Calculated properties

[RPBE] molybdenum substituted for silicon at the (101) twin boundary in MnP-structured NiSi, solute coverage 0.99 atoms/nm² (remark: not checked against measurements; a lower structure may exist): segregation energy from the same sort of site in bulk NiSi (negative if bound) (most stable site) = -1.10 eV